First-principles data

HSE06 run on hydrogen interstitial in a-InGaZnO4 (remark: a learned potential made the glass; the activation energy is too high, to judge by measurements) finished: standard deviation over samples of the long-range migration barrier from the deepest site (charge +1) = 0.18 eV